DFT results

| Compound | Space group | Method | Largest component of the Pockels tensor [pm/V] | Maximum electro-optic figure of merit n³r [pm/V] | max. EO figure of merit n³r/ε_r (ε_r parallel to the field) [pm/V] |
|---|---|---|---|---|---|
| minyulite (KAl2(PO4)2(OH)·4H2O) | - | r²SCAN and r²SCAN+rVV10 | 2.78 | 10.5 | 1.49 |
| Mg4Te3Se | P-4m2 | r²SCAN and r²SCAN+rVV10 | 1.04 | 11.1 | 1.54 |
| MoTe2 | P-6m2 | r²SCAN and r²SCAN+rVV10 | 0.06 | 4.37 | 0.23 |
| alpha-BeSO4 | - | r2SCAN | 0.69 | 2.47 | 0.57 |
| ZnCdS2 | Cm | r2SCAN | 3.04 | 39.7 | 4.42 |
| AlInMgO4 | P4122 | r2SCAN | 0.02 | 0.14 | 0.01 |
| Rb3TaO8 | I-42m | r2SCAN | 1.71 | 7.18 | 0.63 |
| Mg2TeS | P3m1 | r²SCAN and r²SCAN+rVV10 | 2.22 | 21.5 | 2.78 |
| LiNbO3-type ZnGeO3 | - | r2SCAN | 0.54 | 4.68 | 0.25 |
| Y6Sr2BaO12 | P-6 | r2SCAN | 0.57 | 4.34 | 0.19 |
| Sn3CaS4 | Pm | r²SCAN and r²SCAN+rVV10 | 10.9 | 572 | 13.7 |
| SnGa4S7 | Pc | r2SCAN | 11.8 | 163 | 7.98 |